## Pt₂B (P6₃/mmc)
B3LYP results
cell parameter a: 2.975 Å
c-axis length: 10.440 Å

## B2 LuIr
vdW-DF2 results
formation enthalpy: -1.1 eV atom⁻¹
expt.: formation enthalpy = -171 kJ/mol (298 K, high temperature calorimetry)